Calculated properties

Compound	Symmetry	Case	Method	Remark	Result	experiment
TiAlPbLaO₆	P4₂/mmc	(001) in-plane biaxial strain of -3%, no out-of-plane cell relaxation	mBJ	doubtful	harmonic average of the effective mass of holes over crystal directions 0.813 mₑ	-
SnSr₂GeF₈	P4mm	-	r2SCAN+rVV10	doubtful	harmonic average of the effective mass of holes over crystal directions 3.939 mₑ	-
WMoS4	P-6m2	+2.4% biaxial strain in the (0001) plane	PBE+D3(BJ)	-	harmonic average of the effective mass of holes over crystal directions 0.591 mₑ; strain energy Es 16.99 meV atom⁻¹; mean in-plane normal stress in the tension-positive convention 6.460 GPa	-
Al₂GaInS₆	R3	-	PBE	-	harmonic average of the effective mass of holes over crystal directions 0.662 mₑ	-
GaIn₃P₄	Amm2	ε_biax = +1.5% in the (001) plane	PBEsol	-	harmonic average of the effective mass of holes over crystal directions 0.146 mₑ; strain energy Es 3.117 meV atom⁻¹; mean in-plane normal stress in the tension-positive convention 1.395 GPa	-
Ga5P3As2	R3m	+2.4% biaxial strain in the (0001) plane, other dimensions held	PW91	-	harmonic average of the effective mass of holes over crystal directions 0.101 mₑ	-
6H-SiC	P63mc	+2% biaxial strain in the (10-10) plane, other dimensions held	PBE	-	harmonic average of the effective mass of holes over crystal directions 0.625 mₑ; strain energy Es 13.70 meV atom⁻¹; mean in-plane normal stress in the tension-positive convention 10.30 GPa	unstrained SiC (6H, P63mc): hole mass 1 m_e (single overall value)
ZrSiC₂	P6₃mc	-	optB88-vdW	-	harmonic average of the effective mass of holes over crystal directions 0.730 mₑ	-
InBi₂SbS₆	R3m	-	rVV10	-	harmonic average of the effective mass of holes over crystal directions 0.701 mₑ	-
MoWS₃Se	P3m1	-	LDA	-	harmonic average of the effective mass of holes over crystal directions 0.739 mₑ	-
Al₂GaPAs₂	Cm	ε_biax = -1.5% in the (001) plane	PBE	-	harmonic average of the effective mass of holes over crystal directions 0.224 mₑ; strain energy Es 4.424 meV atom⁻¹; mean in-plane normal stress in the tension-positive convention -2.071 GPa	-
HfZrGe2O8	I-4	+1.6% biaxial strain in the (001) plane, other dimensions held	PBE	doubtful	harmonic average of the effective mass of holes over crystal directions 3.418 mₑ	-
AlZnScO₄	R3m	ε_biax = -0.75% in the (0001) plane	PBE	-	harmonic average of the effective mass of holes over crystal directions 1.855 mₑ	-
CdHgBr4	C2/m	-	LDA	doubtful	harmonic average of the effective mass of holes over crystal directions 0.827 mₑ	-
Ag₂P₂S₃Te₃	Cm	-	PBE+D3(BJ)	doubtful: the gap is so narrow that the bands may be inverted	harmonic average of the effective mass of holes over crystal directions 0.273 mₑ	-
AlInPAs	R3m	+1.6% biaxial strain in the (11-20) plane, other dimensions held	r2SCAN	-	harmonic average of the effective mass of holes over crystal directions 0.199 mₑ	-
SnSi₃O₈	P3m1	-	revTPSS	-	harmonic average of the effective mass of holes over crystal directions 2.101 mₑ	-
WO3	P4/nmm	+1.5% shear strain between [001] and [110]	PBE	doubtful	harmonic average of the effective mass of holes over crystal directions 1.689 mₑ	-
ZnCdS₂	P6₃mc	ε_biax = +1% in the (101̄0) plane	PBEsol	-	harmonic average of the effective mass of holes over crystal directions 0.378 mₑ; strain energy Es 1.263 meV atom⁻¹; mean in-plane normal stress in the tension-positive convention 1.066 GPa	-
ζ-Nb₂O₅	-	-1.6% uniaxial deformation along [010]	PBEsol	-	harmonic average of the effective mass of holes over crystal directions 3.209 mₑ; strain energy Es 1.408 meV atom⁻¹; axial stress under uniaxial loading (tensile positive) -2.349 GPa	-
GeSc₂Se₂Te₂	I4̄m2	ε_biax = -2% in the (001) plane	mBJ	-	harmonic average of the effective mass of holes over crystal directions 0.188 mₑ	-
SnBa₂O₄	Pnma	-	r2SCAN	-	harmonic average of the effective mass of holes over crystal directions 1.410 mₑ	-
ScBAlN₃	P3m1	-	PBE	doubtful	harmonic average of the effective mass of holes over crystal directions 0.720 mₑ	-
Cu2InAlTe4	I-4	-	PBEsol	-	harmonic average of the effective mass of holes over crystal directions 0.143 mₑ	-
SnHfSi₂O₈	Pm	ε_biax = +3% in the (001) plane	r2SCAN	-	harmonic average of the effective mass of holes over crystal directions 1.784 mₑ	-
TiCuRbN₂	P4̄m2	+3% uniaxial deformation along [100]	PBEsol	-	harmonic average of the effective mass of holes over crystal directions 1.145 mₑ; strain energy Es 6.561 meV atom⁻¹; axial stress under uniaxial loading (tensile positive) 4.355 GPa	-
MgCd2ZnS4	Cm	on the lattice of MgCd2ZnSe4	TPSS	-	harmonic average of the effective mass of holes over crystal directions 0.432 mₑ	-
Ca₂H₃PO₆	P6̄2m	[0001] axis strained by +3.6%, remaining dimensions unchanged	r2SCAN	doubtful	harmonic average of the effective mass of holes over crystal directions 4.637 mₑ	-
KNaH2Te2	Pm	-	revPBE	-	harmonic average of the effective mass of holes over crystal directions 0.679 mₑ	-
Ga₂PAs	Pmn2₁	ε_biax = -2% in the (001) plane	PBEsol+D3	-	harmonic average of the effective mass of holes over crystal directions 0.160 mₑ	-
HfGe₂Si₃N₈	C2	(001) in-plane biaxial strain of -3%, no out-of-plane cell relaxation	r2SCAN	doubtful	harmonic average of the effective mass of holes over crystal directions 1.429 mₑ	-
ZnSnO₂	P4mm	external pressure of 6 GPa	r2SCAN+rVV10	doubtful	harmonic average of the effective mass of holes over crystal directions 0.490 mₑ	-